DFT results

The reaction SnH2* → SnH* + H* (decomposition of an adsorbed fragment; the group's H moves to a surface Si atom that is bonded to its site) bridging neighbouring atoms of two dimers in one row (Si and Si) on otherwise uncovered silicon (001) surface with 2×1 periodicity (surface supercell of 2.36 nm²) was studied in r²SCAN+rVV10 (remark: not checked against measurements; a state with two lone dangling bonds may have a lower, spin-polarized form), where its energy change of the reaction equals -0.52 eV.
Within rev-vdW-DF2, the elementary step SiI₃* → SiI₂* + I* on the Ni-terminated (100) surface of δ-Ni₂Si (axes b < a < c) (remark: not checked against measurements; a bond is so stretched that an adsorbate may be little more than its pieces) is found to have a reaction energy with each species adsorbed separately of -0.88 eV.
the reaction RuCp2* → Ru(Cp)* + (Cp)* on Ru(0001) was studied in rev-vdW-DF2 (remark: this method puts whole depositions too far uphill), where its reaction energy with each species adsorbed separately equals -2.32 eV.
Within rev-vdW-DF2, the reaction Ir(CH2CHCH2)* + H* → Ir* + CH3CHCH2* on Si-terminated IrSi(011) (axes b < a < c) (remark: this method puts whole depositions too far uphill) is found to have a reaction energy with each species adsorbed separately of 0.88 eV.
Within RPBE//r²SCAN+rVV10, the etch step *Al + *OH + HF(g) + NH3(g) → *Al-F + H2O(g) + NH3(g) (HF turning OH into H2O, with NH3 as the proton's relay) on amorphous Al2O3 with 7.2 OH per nm² (1.11 nm² cell) (remark: not checked against measurements; one patch of a glass that a learned potential made; other bonds change too; the surface is metastable, as it has a lower form) is found to have an energy of reaction at the most favorable site found, from isolated reactants to desorbed products of -0.75 eV.
the reaction SiHOC(CH3)(CHC(CH3)(O))* → acac* + SiH* on Si-terminated CoSi2(111) (acac: acetylacetonate) was studied in RPBE//rev-vdW-DF2 (remark: not checked against measurements), where its reaction energy with each species adsorbed separately equals -0.19 eV.
Within optB88-vdW//rev-vdW-DF2, CH₃C(CH₃)N(ads) → CH₃C(CH₂)N(ads) + H(ads) on the W(110) surface (remark: not checked against measurements) is found to have a reaction energy with each species adsorbed separately of -0.58 eV.
the surface reaction SiN(CH₃)₂* → N(CH₃)₂* + Si* on the Si-terminated TaSi₂(101̄2) surface was studied in rev-vdW-DF2 (remark: not checked against measurements), where its reaction energy with each species adsorbed separately equals -0.21 eV.
Within optB88-vdW//r²SCAN+rVV10, the reaction HexSH → C6H13S* + H* (by S-H scission, opening one of the surface's Si-O bonds; HexSH = hexanethiol) on methylated a-SiO₂ (SiOCH model) with 2.8 Si-CH₃ and 1.4 OH per nm² (supercell area of 1.45 nm²) (remark: not checked against measurements; one patch of a glass that a learned potential made; the slab may have a lower form) is found to have a reaction energy before product desorption, relative to the separated reactants of 0.66 eV.
Within rev-vdW-DF2 on r²SCAN+rVV10 geometries, the reaction B-O + H2O → B-OH + H-O of one molecule with one B-O bond in Si₃₀B₈O₇₂ model of borosilicate glass with four B for every 15 Si (for one 1.37 Å B–O bond selected for low product energy, attacked B coordinated by 3 O, leaving O by 2 B, B–O–B angle 130°) (remark: the same calculation in r2SCAN+rVV10 missed its lab check on reaction energies; the glass is a bond-switching model) is found to have a ΔEr with respect to the isolated gas molecule and the empty glass host (exothermic if < 0) of -0.82 eV.
Within RPBE//r²SCAN+rVV10, the etch step HBr(g) → Br (on 1 Ge) + H (on 1 O) (HBr splitting its H-Br bond, starting over Ge and O) on bare rutile GeO₂(110) slab (in-plane cell area of 1.07 nm²) (remark: not checked against measurements; sensitive to the slab's thickness) is found to have a reaction energy from separated reactants to product of -0.98 eV.
Within r²SCAN+rVV10//rev-vdW-DF2, bond scission in Mo(NH)F₄* to give MoF₄* and NH* on a β-Mo₂N(001) slab terminated by Mo and N atoms (remark: this method puts whole depositions too far uphill; may include the slab's own magnetism) is found to have a reaction energy with each species adsorbed separately of -0.27 eV.